- hydrogen atom in an interstitial hole at the Σ5 (310)[001] symmetric tilt coincidence-site-lattice boundary in CsCl-structure RhAl, energetically preferred site, 0.84 nm² of boundary area per solute atom: r2SCAN nearest Rh neighbor distance of the H solute 1.78 Å, H solute Voronoi volume 10.6 Å^3